DFT results

amorphous InGaZnO4 with a low mass density of 5.24 g cm⁻³, O atom (bonded to 1 In and 2 Ga; 3.67 Å from the defect) at an O vacancy (charge 0; the missing O was bonded to 2 Ga and 1 Zn; nearest metals Zn at 1.4 Å, Ga at 1.7 Å, Ga at 2.8 Å, Ga at 3.6 Å and In at 3.7 Å) by DFT-r2SCAN (remark: not checked against measurements; a learned potential made the glass; with the core hole its sign may differ) -> initial-state O 1s core-level binding energy shift relative to the O average in the defect-free film 0.16 eV, change in the atom's initial-state O 1s binding energy on introducing the defect -0.01 eV